With PBEsol, we obtain for ordered Zn0.4Cd0.6Te (I-4m2) an atomic volume of 31.6 Å^3/atom.
With r2SCAN+D3(BJ)-ATM, we obtain for CaSe2 (C2/c) a formation energy from the elements of -1.48 eV atom⁻¹.
Calculations on ordered Sn0.4Ge0.2Si0.4 (R-3m) (+1.6% (0001) biaxial strain) with r2SCAN yield a lowest ω_opt(Γ) (< 0 if imaginary) of 33.27 cm^-1.
With LAK, we obtain for CuZr2N (R-3m) (remark: doubtful: it includes the strain energy of another functional's geometry) a formation energy from the elements of -0.87 eV atom⁻¹.
Experimentally, MgF2 (P42/mnm) has a band gap of 12.0 eV. With MN15-L, we obtain for tetragonal MgF2 a theoretical lowest direct band-gap energy E_dir of 8.091 eV.
Calculations on Zr2CSb (P6_3/mmc) with CHGNet 0.3.0 (machine-learned potential) (remark: without LO-TO splitting) yield a top zone-centre optical mode of 407 cm^-1.
With vdW-DF-cx, we obtain for Cd2TeO (P-4m2) a D(E) averaged from about 0.4 eV below to about 0.4 eV above EF of 0.250 states/eV per atom.
With LDA, we obtain for NbAu3 (Pmmn) a D(E) averaged from about 0.2 eV below to about 0.2 eV above EF of 0.369 states/eV per atom.
With PBEsol, we obtain for ZnGa3Si4 (Imm2) a formation energy from the elements of 0.25 eV atom⁻¹.
Calculations on HfTaV2Ge2 (P4mm) with HSE06 yield a D(E) averaged from about 0.4 eV below to about 0.4 eV above EF of 0.325 states/eV per atom.
With r2SCAN, we obtain for CoPd2Ni (P4/mmm) (remark: doubtful: it relaxed to a cell whose proportions differ from the given one's by over 8%) a lowest ω_opt(Γ) (< 0 if imaginary) of 113.0 cm^-1.
With TM, we obtain for Zr2Sb (P4/nmm) a D(E) averaged from about 0.4 eV below to about 0.4 eV above EF of 0.681 states/eV per atom.